optB88-vdW run on B2NP (R3m), (11-20) surface, 8.7 Å film finished: ionisation energy = 5.08 eV
r2SCAN+D3(BJ) run on SiH (No. 164), two-dimensional crystal, 2 ML finished: ionisation energy = 5.29 eV